Within r2SCAN, the (0001) face of zirconium tin silicide (Zr<sub>5</sub>Sn<sub>3</sub>Si) (P6<sub>3</sub>/mcm, #193) (outermost layer half a plane of Zr<sub>2</sub>Si, subsurface Zr<sub>3</sub>Sn<sub>3</sub>) is found to have a vacuum work function of 3.46 eV. Within r2SCAN, the (111) face of Ni-Al compound Ni<sub>3</sub>Al<sub>7</sub> (Im-3m, #229) (outermost layer Al, subsurface Ni<sub>3</sub>Al<sub>3</sub>) is found to have a vacuum work function of 4.17 eV. Within r2SCAN, the (10-11) surface of ScS (P63/mmc) (ending in Sc over S) is found to have a vacuum work function of 3.04 eV. When V (Im-3m) is measured, the work function is 4.3 eV (bulk). Within r2SCAN, a bcc vanadium metal(100) slab (outermost layer V, subsurface V) is found to have a vacuum work function of 3.73 eV. The (100) face of Mn-Ir-Al compound MnIr<sub>5</sub>Al<sub>4</sub> (P4/mmm, #123) (outermost layer Mn<sub>0.5</sub>Al<sub>2.5</sub> (out of MnAl<sub>4</sub>), subsurface 5 Ir) was studied in r2SCAN, where its vacuum work function equals 3.82 eV. The (101) surface of Fe7SnN2 (P4/mmm) (ending in half a plane of FeSn over Fe2N) was studied in r2SCAN, where its vacuum work function equals 4.29 eV. The (101) face of Mg-Ni-Pt compound Mg<sub>4</sub>NiPt<sub>3</sub> (I4/mmm, #139) (outermost layer half a plane of Ni, subsurface Mg) was studied in r2SCAN, where its vacuum work function equals 4.03 eV. Within r2SCAN, the (001) surface of SrPdIn (Pnma) (ending in In over Pd) is found to have a vacuum work function of 3.58 eV.